Computed values

| crystal | space group | case | theory | result |
|---|---|---|---|---|
| GaAlP2 | P-4m2 | -1.6% biaxial strain in the (100) plane | r²SCAN+D3(BJ) | hole mass (harmonic mean over directions) 0.301 m_e |
| In3ScAl2N6 (indium scandium aluminum nitride) | P31m | uniaxial [11-20] strain of -2.4%, laterally clamped | AM05 | hole mass (harmonic mean over directions) 0.523 m_e; energy relative to the unstrained cell 5.806 meV/atom; uniaxial stress, positive in tension -5.788 GPa |
| LaAs | F-43m | - | DFT (r2SCAN) | calculated smallest direct gap 1.681 eV |
| CoAgCu6 | P4/mmm | - | DFT (PBEsol) | largest spin moment on one atom 1.337 μB |